Ag₂CuAsS₄ (I-4) was studied in HSE, where its computed VBM–CBM gap equals 1.4 eV.
YSi3 (I4/mmm) was studied in r²SCAN, where its computed VBM–CBM gap equals 0.0 eV.
Within HSE, LaY₃Se₆ (P2₁/m) is found to have a computed VBM–CBM gap of 1.4 eV.
Nb₃B₂ (P4/mbm) was studied in r²SCAN+rVV10, where its computed VBM–CBM gap equals 0.0 eV. In the lab, Nb3B2 (P4/mbm) shows a band gap of 0 eV (metallic, no gap).